First-principles data

When hydrogen interstitial near the heterointerface of an amorphous Y<sub>2</sub>O<sub>3</sub> film on amorphous SiO<sub>2</sub> (2.0 Å into the amorphous SiO2 from interface 1, bonded to 1 O at charge +1, bonded to 1 Si at charge -1) is calculated with TASK (remark: one site in one model; a metastable level in HSE06; includes a wider rearrangement of the stack; the H stays a proton, with its electrons on the stack's own atoms; not converged with the cell's size; the same calculation in HSE06 missed its lab check), the transition level above valence band of amorphous Y2O3 (0/-1) is 0.60 eV. We ran a collision-limit estimate on ωB97M(2)//PBE0-D3(BJ) on the gas-phase reaction InMeF2 → InF2 + Me (remark: not checked against measurements) and found that its log10 of an upper bound on the high-pressure rate constant in s⁻¹ (200 °C) is -12.1, its log10 of an upper bound on the high-pressure rate constant in s⁻¹ (300 °C) is -6.9 and its log10 of an upper bound on the high-pressure rate constant in s⁻¹ (400 °C) is -3.2. When the dissociation of adsorbed CH<sub>3</sub>CH(CH<sub>3</sub>)OH into CH<sub>3</sub>C(CH<sub>3</sub>)OH* and H* on Ru(0001) bearing 1.3 2,3-dimethyl-1,3-butadiene per nm² (1.59 nm² cell, dmbd: 2,3-dimethylbutadiene) is calculated with r2SCAN+rVV10//rev-vdW-DF2 (remark: the same calculation in rev-vdW-DF2 missed its lab check on clean surfaces' barriers; any barrier to entering the layer is left out), the energy of the transition state relative to the gas-phase reactant is -0.19 eV. When the surface step NH<sub>3</sub>* + Br* → NH<sub>2</sub>* + HBr* on the Al-terminated (110) surface of D0_23 ZrAl<sub>3</sub> is calculated with harmonic transition-state theory on rev-vdW-DF2 (remark: this method missed its lab check on barriers), the log10 of the forward rate constant in s⁻¹ (200 °C, per site at unit coverages) is -3.3, the log10 of the forward rate constant in s⁻¹ (300 °C, per site at unit coverages) is -0.7, the log10 of the forward rate constant in s⁻¹ (400 °C, per site at unit coverages) is 1.2 and the log10 of the backward rate constant in s⁻¹ (300 °C, per site at unit coverages) is 7.6. When an H atom (neighbours In at 1.82 Å (which has 6 O), In at 2.24 Å (4 O), In at 2.26 Å (5 O); nearest O at 2.27 and 2.41 Å) at an O vacancy with one H 2.3 Å away (charge 0; as H on metal; the missing O was bonded to 3 In; the metals nearest to the vacant site are In at 1.9 Å, In at 2.1 Å, In at 2.2 Å, In at 2.9 Å and In at 3.3 Å) in amorphous In-Zn oxide (In:Zn = 5:1) is calculated with HSE06 on r2SCAN geometries (remark: not checked against measurements; a learned potential made the glass; it may ionize in a larger cell; this form is never the stable one in HSE06), the isotropic ¹H hyperfine coupling is 74.4 MHz, the principal ¹H hyperfine value (smallest in size) is 71.6 MHz, the principal ¹H hyperfine value (middle in size) is 72.6 MHz and the principal ¹H hyperfine value (largest in size) is 79.1 MHz. When W<sub>Zn</sub> in ordered Mg<sub>0.125</sub>Zn<sub>0.875</sub>Se (F-43m, cubic) (an ordered alloy, on the 4b site with 4 Se neighbours at a mean 2.47 Å) is calculated with DFT-r2SCAN, the Bader charge of the W atom (defect charge +2) is 1.37 e and the Bader charge of the W atom (defect charge 0) is 0.97 e. We ran LAK on r2SCAN geometries on a Ga atom (bonded to 4 O; 3.69 Å from the defect) at an O vacancy with one H 2.3 Å away (charge -1; as H on metal; the missing O was bonded to 1 In, 1 Ga and 1 Zn; the metals nearest to the vacant site are Ga at 1.6 Å, In at 1.8 Å, Zn at 2.6 Å, Zn at 2.9 Å and Ga at 3.4 Å) in amorphous phase of In-Ga-Zn-O with 2:1:1 cation stoichiometry (remark: such values missed their lab check; a learned potential made the glass; metals trap two of the electrons, and in HSE06 such forms are almost never as stable as charge +1) and found that its quadrupole coupling C_Q of ⁷¹Ga is 23.0 MHz. We ran r2SCAN molecular dynamics on the recoil ejection of Sr from the surface of bare tetragonal SrTiO3(001), TiO2-ended (kick along the outward normal to the Sr atom, which has 12 Sr-O bonds to the surface and lies 1.85 Å below the highest atom, 1.21 nm² cell at 0 K, one trajectory after a recoil of 21.69 eV) and found that its gain in potential energy (at 7.85 fs) is 0.93 eV, its gain in potential energy (at 16.09 fs) is 3.57 eV, its gain in potential energy (at 23.66 fs) is 4.85 eV, its gain in potential energy (at 33.55 fs) is 4.90 eV, its gain in potential energy (at 41.9 fs) is 5.77 eV and its gain in potential energy (at 51.72 fs) is 6.06 eV.